DFT results

Sc3SiSe2 (space group C2/c) | HSE06 with spin-orbit coupling | HSE06 energy gap without minus with spin-orbit interaction 0.00 eV